First-principles data

## HfReSn2S8 (C2/m)
r2SCAN+D3(BJ) results
atomic volume: 22.4 Å^3/atom

## trigonal HfRuBr₆ (P3̄1m)
HSE06+D3 results
atomic volume: 30.5 Å^3/atom

## BaPtZn (P63/mmc)
r²SCAN results
remark: without LO-TO splitting
highest phonon wavenumber at q = 0 (without LO–TO splitting): 173 cm^-1

## orthorhombic MgZnSSe (Pmm2)
GGA-PBEsol results
formation energy: -1.01 eV atom⁻¹

## In2Al5P3Bi4 (R3m)
GGA-PBEsol results
formation energy: -0.02 eV atom⁻¹

## TiSnS2Se2 (Pm), at 4 GPa
r2SCAN+D3(BJ) results
atomic volume: 20.8 Å^3/atom

## Ta2PtGa3 (R-3m)
BEEF-vdW results
remark: doubtful: it includes the strain energy of another functional's geometry
formation energy: -0.28 eV atom⁻¹

## Ca2Os2Ge2C (C2/m)
SCAN+rVV10 results
formation energy: -0.49 eV atom⁻¹